{"formula": "CoAuTe2", "sg": "#166", "xc": "r2SCAN", "occupation n_5p per Te atom": 4.3, "Te 5p-band center vs. EF (occupied states) [eV]": -3.93}
{"formula": "Ti5Ge2Bi", "sg": "I4/mcm", "xc": "r2SCAN", "occupation n_6s per Bi atom": 1.6, "Bi 6s-band center vs. EF (occupied states) [eV]": -11.95, "occupation n_6p per Bi atom": 3.7, "Bi 6p-band center vs. EF (occupied states) [eV]": -3.61}
{"formula": "Ba3MnN3", "sg": "#176", "xc": "r2SCAN", "occupation n_5p per Ba atom": 6.0, "Ba 5p-band center vs. EF (occupied states) [eV]": -13.67, "occupation n_3d per Mn atom": 5.3, "Mn 3d-band center vs. EF (occupied states) [eV]": -3.36, "occupation n_2p per N atom": 4.3, "N 2p-band center vs. EF (occupied states) [eV]": -3.42}
{"formula": "C10H20O2Si", "sg": "#2", "xc": "r²SCAN+rVV10", "occupation n_1s per H atom": 0.7, "band center ε_1s − E_VBM of occupied H states [eV]": -4.24, "occupation n_3p per Si atom": 1.3, "band center ε_3p − E_VBM of occupied Si states [eV]": -4.13, "occupation n_2p per C atom": 3.1, "band center ε_2p − E_VBM of occupied C states [eV]": -3.37}